crystal  space group  functional  Vzz at the Ba nucleus [×10²¹ V/m²]  EFG asymmetry parameter η at the Ba site  size of the Ba NMR quadrupolar coupling CQ [MHz]  highest Ba NQR frequency [MHz]  Vzz at the Sr nucleus [×10²¹ V/m²]  EFG asymmetry parameter η at the Sr site
BaSr2In2O6  I4/mmm  r2SCAN  -16.0  0.00  91.5  45.7  -9.16  0.00